Crystal  Symmetry  Functional  ⟨dNN⟩ (Se site, 2-fold coordination) [Å]
SeO3  P21/c  r²SCAN+D3(BJ)  1.583